DFT results

We ran rev-vdW-DF2 on OH adsorbed on Ni/Si-terminated NiSi(010) (axes b < a < c) and found that its smallest bond length between O of the adsorbate and Si of the surface is 1.66 Å and its d_O–H of the adsorbed species is 0.97 Å.